First-principles data

Task: estimate the HSE06 result for scheelite holmium orthovanadate (remark: 4f moments left out).
Answer: net magnetic moment μ 0.00 μB per atom

Task: estimate the r2SCAN result for the Mg4Sb2O9 (0001) surface in P-3c1.
Answer: surface formation energy 0.96 J m-2

Q: What does r2SCAN give for KCuHfTeSe2 in C2/m?
A: The bulk elastic modulus is 33 GPa.

Task: estimate the r2SCAN result for the Rh2Pd6ZnIn7 (110) surface in P4/mmm (remark: on (110), next to Rh).
Answer: r2SCAN E_act for H2_ads dissociation 0.02 eV, r²SCAN co-adsorption energy of adjacent H2 fragments -0.56 eV and H2 dissociation TS energy (r2SCAN) -0.51 eV

Task: estimate the HSE06 result for Ga12SbAs4P7 in Cm.
Answer: calculated minimum direct energy gap 1.31 eV and calculated E_gap with SO coupling 1.28 eV

Q: What does r2SCAN give for Rb3AsSe4 in Pnma?
A: The heat of formation is -0.99 eV per atom.

Task: estimate the r2SCAN result for Ni6IrIn in Fm-3m.
Answer: heat of formation -0.01 eV per atom

Q: What does r2SCAN give for Y8As9S7 in Pm?
A: The site magnetic moment (max.) is 0.33 μ_B, the net magnetization is 0.00 T, the magnitude of the spin polarisation P at the Fermi energy is 0.00 % and the lowest energy among non-FM spin configurations, referenced to FM is -7 meV per magnetic atom.

Task: estimate the HSE06 result for beryllium chloride in R3m.
Answer: calculated minimum direct energy gap 4.86 eV

Task: estimate the HSE06 result for potassium niobate in P2/c.
Answer: calculated minimum direct energy gap 5.21 eV

Task: estimate the r2SCAN result for Li15Hf8N16 in P3m1.
Answer: bulk elastic modulus 146 GPa

Q: What does r2SCAN give for Mg3Ga10Sn3P16 in P-43n?
A: The heat of formation is -0.46 eV per atom.